Calculated properties

| Formula | Space group | System | Theory | Remark | μ_Re in the PAW sphere at defect charge state q = 0 [Bohr magnetons] |
|---|---|---|---|---|---|
| alpha-silicon nitride | P31c | Re substitutional on Si, substitutional on Wyckoff letter c (multiplicity 6), nitrogen coordination number 4, mean neighbour distance 1.74 Å | r²SCAN | the spin is unsure | 0.80 |